DFT results

[transition-state theory on rev-vdW-DF2//r2SCAN+rVV10] clean ruthenium (0001) surface, reaction RuCpEt(CO)2 → Ru(C5H5)Et(CO)* + CO* (RuCpEt(CO)2 = dicarbonyl(cyclopentadienyl)(ethyl)ruthenium), A = 1.01 nm², P = 10 Pa (remark: this method missed its lab check on sticking probabilities): log10 of the rate constant of the reaction from the adsorbed state in s⁻¹ (250 °C) = 12.5
[transition-state theory on optB88-vdW//r2SCAN+rVV10] model SiOCH: methylated a-SiO2, 2.8 Si-CH3 nm⁻², 1.4 OH nm⁻², reaction O-H* + AlMe2(OiPr) → O-AlMe(OiPr)* + CH4 (AlMe2(OiPr) = isopropoxodimethylaluminium), A = 1.45 nm², P = 10 Pa (remark: r2SCAN+rVV10 missed its lab check on sticking probabilities; one patch of a glass that a learned potential made; the slab may have a lower form; with estimated vibrations): log10 of the rate constant of the reaction from the adsorbed state in s⁻¹ (250 °C) = 8.0